Calculated properties

We ran r²SCAN on CoPd7 (space group I4/mmm) and found that its net magnetic moment is 0.55 μB/atom.

We ran r2SCAN+D3(BJ) on C7H5P (space group Pc, no. 7) (remark: doubtful) and found that its hole mass (harmonic mean over directions) is 2.626 m_e.

When Cs2NaSbBr6 (space group Fm-3m) is calculated with GGA-PBEsol, the calculated smallest direct gap is 2.616 eV.

When K2Fe2AlGaH12 (space group C2, no. 5) (biaxially strained by +1.5% in the (001) plane) is calculated with PET-OMAD-S+D3(BJ) (machine-learned potential), the volume is 9.9 Å³/atom.

We ran WC on Mg2Y3Tl (space group P-3m1) and found that its formation energy is -0.25 eV/atom.

We ran DFT-LDA on vanadium telluride (VTe) (space group Cmcm, no. 63) (+2.4% [100] uniaxial strain, lateral dimensions fixed) and found that its net magnetic moment is 0.00 μB/atom.

When MoCo (space group Pm-3m) is calculated with WC (remark: not the ground state), the density of states within about 0.2 eV of the Fermi level is 1.619 states/eV per atom, the mean Fermi velocity is 3.133 10⁵ m/s, the spin polarisation near the Fermi level is -26.51 % and the largest spin moment on one atom is 1.503 μB.

When barium bismuth zirconium oxide (BaBi2ZrO6) (space group R3, no. 146) is calculated with r²SCAN, the mean electron effective mass is 0.89 m_e.

We ran r²SCAN on hexagonal Gd2O3 (space group P-3m1, no. 164) (biaxially strained by +1.6% in the (11-20) plane) and found that its hole mass (harmonic mean over directions) is 1.024 m_e and its largest spin moment on one atom is 6.751 μB.

When In5AlP2As4 (space group P4mm) (-1% uniaxial strain along [110]) is calculated with HSE, the density of states within about 0.4 eV of the Fermi level is 0.346 states/eV per atom.

When Fe3Ni5 (space group Cmmm) is calculated with GGA-PBEsol, the net magnetic moment is 1.38 μB/atom.

When a sheet of AgF (+2% biaxial strain in its plane) is calculated with AM05, the electron affinity is 5.63 eV.